First-principles data

| Crystal | Symmetry | System | Functional | Remark | E_f [eV/atom] | observed |
|---|---|---|---|---|---|---|
| W₃Se₄S₂ | - | 2D form | SCAN | - | -0.62 | - |
| ordered Ga₀.₄Al₀.₆As₀.₄P₀.₆ | Cm, No. 8 | - | PBE | - | -0.49 | - |
| zirconium titanium nitride (ZrTi₂N₃) | C2/m, No. 12 | - | PET-OMat-S (machine-learned potential) | - | -1.75 | - |
| γ-CuBr | F-43m | - | PBEsol | - | -0.33 | formation enthalpy = -0.544 eV/atom (single crystal, 298.15 K) |
| cubic In₂ZnS₄ | Fd3̄m, No. 227 | - | PBEsol | - | -0.67 | - |
| Cd₃SSeTe | Imm2, No. 44 | - | revTPSS | doubtful: it includes the strain energy of another functional's geometry | -0.47 | - |
| ordered CsPbCl₁.₅I₀.₅Br | Pmm2, No. 25 | - | PBE | doubtful: it includes the strain energy of another functional's geometry | -1.57 | - |
| Ga₂AlTl₃Se₅Te | Cm, No. 8 | - | PBE+D3(BJ) | - | -0.35 | - |
| ordered Cd₀.₅Hg₀.₅Se | P3m1, No. 156 | - | r2SCAN+D4 | doubtful: it includes the strain energy of another functional's geometry | -0.47 | - |
| Zn8S6SeTe | Cm | - | SevenNet-l3i5+D3(BJ) (machine-learned potential) | - | -0.75 | - |
| Ni3Pb2S2 | R-3m | - | r²SCAN | - | -0.39 | - |
| PbK₂PCl | Cmmm, No. 65 | - | SCAN | doubtful: it includes the strain energy of another functional's geometry | -0.78 | - |
| HfZrTiGeO8 | P222 | - | MACE-MPA-0 (machine-learned potential) | - | -3.03 | - |
| Sc5InN6 | C2/m | - | PBE | - | -1.52 | - |
| Sb₂S₃ | Pnma, No. 62 | 2D form, 1L | PET-MAD-S 1.6+D3(BJ) (machine-learned potential) | - | -0.27 | - |
| potassium lithium tin nitride (KLiSnN₂) | P4̄m2, No. 115 | - | PET-OMat-S (machine-learned potential) | - | -0.10 | - |